First-principles data

We ran r²SCAN+rVV10 on Br1 Sb1 Sr1 Zn1 (space group R-3m, No. 166) and found that its single-layer thickness (outermost atoms, center to center) is 10.91 Å, its layer strain upon isolation from the bulk is -0.3 %, its bulk layer spacing d is 13.73 Å and its shortest interlayer contact is 3.89 Å.
We ran r²SCAN+rVV10 on Br1 I2 In1 (space group P1, No. 1) and found that its single-layer thickness (outermost atoms, center to center) is 3.45 Å, its bulk layer spacing d is 6.72 Å and its shortest interlayer contact is 4.05 Å.
We ran r²SCAN+rVV10 on N1 Pt1 Sr6 (space group C2/m, No. 12) and found that its single-layer thickness (outermost atoms, center to center) is 3.66 Å, its bulk layer spacing d is 6.32 Å and its shortest interlayer contact is 4.38 Å.
When S12 V7 (space group C2/m, No. 12) is calculated with r²SCAN+rVV10, the single-layer thickness (outermost atoms, center to center) is 8.91 Å, the layer strain upon isolation from the bulk is 0.0 %, the bulk layer spacing d is 11.92 Å and the shortest interlayer contact is 3.54 Å.
We ran r²SCAN+rVV10 on Ba2 Ge2 Ir1 Rh1 (space group P-4m2, No. 115) and found that its single-layer thickness (outermost atoms, center to center) is 5.56 Å, its layer strain upon isolation from the bulk is 0.0 %, its bulk layer spacing d is 9.65 Å and its shortest interlayer contact is 4.97 Å.
When S1 Ta1 Te1 (space group P2_1/m, No. 11) is calculated with r²SCAN+rVV10, the single-layer thickness (outermost atoms, center to center) is 3.32 Å, the bulk layer spacing d is 6.24 Å and the shortest interlayer contact is 3.64 Å.
We ran r²SCAN+rVV10 on TaTe3 (space group P21/m) and found that its single-layer thickness (outermost atoms, center to center) is 7.54 Å, its bulk layer spacing d is 8.89 Å and its shortest interlayer contact is 3.85 Å.
When Mn2PtTe6 (space group P-31m) is calculated with r²SCAN+rVV10, the single-layer thickness (outermost atoms, center to center) is 3.09 Å, the layer strain upon isolation from the bulk is -3.7 %, the bulk layer spacing d is 5.73 Å and the shortest interlayer contact is 3.63 Å.
When Ba1 Rh1 (space group P6_3/mmc, No. 194) is calculated with r²SCAN+rVV10, the single-layer thickness (outermost atoms, center to center) is 3.93 Å, the layer strain upon isolation from the bulk is 1.1 %, the bulk layer spacing d is 8.46 Å and the shortest interlayer contact is 5.00 Å.
When Ba2 Ir1 Sr1 (space group Cmmm, No. 65) is calculated with r²SCAN+rVV10, the single-layer thickness (outermost atoms, center to center) is 4.00 Å, the bulk layer spacing d is 7.01 Å and the shortest interlayer contact is 4.26 Å.
When Mo1 Nb1 S4 (space group Pm, No. 6) is calculated with r²SCAN+rVV10, the single-layer thickness (outermost atoms, center to center) is 3.13 Å, the layer strain upon isolation from the bulk is 0.0 %, the bulk layer spacing d is 6.06 Å and the shortest interlayer contact is 3.49 Å.
We ran r²SCAN+rVV10 on AlS (aluminum monosulfide) (space group R-3m, No. 166) and found that its single-layer thickness (outermost atoms, center to center) is 4.68 Å, its layer strain upon isolation from the bulk is 0.0 %, its bulk layer spacing d is 7.92 Å and its shortest interlayer contact is 3.85 Å.